Ta4Pt5Ge5 (Cc) by hybrid DFT (HSE06) -> calculated energy gap 1.5 eV
BaIn2BiSb (P2/m) by r2SCAN+rVV10 -> bulk elastic modulus 36 GPa